Calculated properties

Compound  Symmetry  System  Method  Remark  Result
scandium niobium carbide Sc₆Nb₃C₈  P-31m  H in an interstitial position  DFT (r2SCAN)  -  binding energy of a single interstitial H atom 1.41 eV; volume occupied by a single inserted H atom -1.8 Å3; change in total magnetic moment of the cell on adding one H atom -0.87 μ_B
Sc₆Ni₈Zn₁₅ intermetallic  Fm-3m  H in an interstitial position  DFT (r2SCAN)  -  binding energy of a single interstitial H atom 0.79 eV; volume occupied by a single inserted H atom -0.7 Å3; change in total magnetic moment of the cell on adding one H atom 0.00 μ_B
magnesium vanadium carbide Mg₃V₇C₈  I4/m  H in an interstitial position  DFT (r2SCAN)  -  binding energy of a single interstitial H atom 0.98 eV; volume occupied by a single inserted H atom -2.4 Å3; change in total magnetic moment of the cell on adding one H atom 0.00 μ_B
manganese beryllium phosphide MnBe₂P₂  P-3m1  H in an interstitial position  DFT (r2SCAN)  -  binding energy of a single interstitial H atom -1.37 eV; volume occupied by a single inserted H atom 3.3 Å3
manganese iron germanide Mn₄FeGe₃  P-31m  H in an interstitial position  DFT (r2SCAN)  -  binding energy of a single interstitial H atom -0.11 eV; volume occupied by a single inserted H atom -0.4 Å3; change in total magnetic moment of the cell on adding one H atom -0.82 μ_B; loss of net moment upon insertion of a single hydrogen atom 0.82 μ_B
Co₂Pd intermetallic  I4/mmm  H in an interstitial position  DFT (r2SCAN)  -  binding energy of a single interstitial H atom -0.24 eV; volume occupied by a single inserted H atom 2.3 Å3; change in total magnetic moment of the cell on adding one H atom -0.35 μ_B; loss of net moment upon insertion of a single hydrogen atom 0.35 μ_B
Pr₇Ni₃ intermetallic  P6₃mc  H in an interstitial position  DFT (r2SCAN)  4f moments left out  binding energy of a single interstitial H atom 0.77 eV; volume occupied by a single inserted H atom 6.5 Å3; change in total magnetic moment of the cell on adding one H atom 0.00 μ_B
HfTiN2  R-3m  interstitial H  DFT (r2SCAN)  -  binding energy of a single interstitial H atom -1.82 eV; volume occupied by a single inserted H atom 2.8 Å3; change in total magnetic moment of the cell on adding one H atom 0.00 μ_B
K₃Pd₈Hg intermetallic  P6₃/mmc  H in an interstitial position  DFT (r2SCAN)  -  binding energy of a single interstitial H atom 0.68 eV; volume occupied by a single inserted H atom 5.8 Å3; change in total magnetic moment of the cell on adding one H atom 0.00 μ_B
orthorhombic IrSi  -  H in an interstitial position  DFT (r2SCAN)  -  binding energy of a single interstitial H atom -0.58 eV; volume occupied by a single inserted H atom 4.8 Å3; change in total magnetic moment of the cell on adding one H atom 0.00 μ_B
titanium copper gallium germanide TiCuGaGe  Pmmm  H in an interstitial position  DFT (r2SCAN)  -  binding energy of a single interstitial H atom -0.77 eV; volume occupied by a single inserted H atom 4.7 Å3; change in total magnetic moment of the cell on adding one H atom 0.00 μ_B
HfTi2C2  P-3m1  interstitial H  DFT (r2SCAN)  -  binding energy of a single interstitial H atom 0.81 eV; volume occupied by a single inserted H atom 0.4 Å3; change in total magnetic moment of the cell on adding one H atom 3.17 μ_B